First-principles data

Q: What does vdW-DF2 give for orthorhombic ordered In0.5Ga0.5Se (Pmm2, orthorhombic)?
A: The heat of formation is -0.53 eV atom⁻¹.

Task: estimate the TM result for trigonal WTiC2 (P31m, trigonal) (remark: doubtful: it includes the strain energy of another functional's geometry).
Answer: heat of formation 0.00 eV atom⁻¹